DFT results

Formula & System & Method & Remark & (2+/0) level's depth below the conduction band minimum [eV] & (2+/0) level relative to the valence band maximum [eV] \\
\hline
self-trapped holes (a peroxide at charge +2) in amorphous InGaZnO4 of low density (4.75 g/cm³) & on atoms within a few Å of an O site at the top of the valence band, originally bonded to Zn at 1.91 Å, Zn at 1.98 Å, In at 2.06 Å & DFT-HSE06 & a learned potential made the glass; not checked against measurements, and a related check on crystals missed; one site in one model & 1.99 & 0.73 \\